Simulation summary

When Sb₂Sc₂SeTe₅ (space group Cm) is calculated with PBE+D3(BJ), the volume per atom is 29.6 A^3/atom.
When CuAu-ordered AlAs₂Ga is calculated with DFT-r2SCAN, the volume per atom is 22.9 A^3/atom.
When BaCaTi2O6 (space group I-42m) is calculated with MACE-MPA-0+D3(BJ) (machine-learned potential), the volume per atom is 12.1 A^3/atom.
We ran DFT-PBE on NiPd (space group P6̄m2) (opposite spins on successive (101̄1) layers) and found that its volume per atom is 13.4 A^3/atom.